First-principles data

Task: estimate the mTASK result for a (110) surface slab of HfTiMoNi (around 9 angstroms thick, outermost nickel swapped out for platinum).
Answer: WF 3.98 eV

Q: What does hybrid DFT (HSE06) give for the (101) surface of Nb3IrPt2 [P4/mmm] (5.5 Å film)?
A: The WF is 4.56 eV.

Task: estimate the DFT (r2SCAN) result for a (101) surface slab of Y3Rh2Sn (ca. 10 Å thick, in the ordered crystal's own setting).
Answer: WF 3.25 eV

Q: What does BLYP give for the (100) surface of HfRuSi [Pnma] (15.9 Å film)?
A: The WF is 4.13 eV.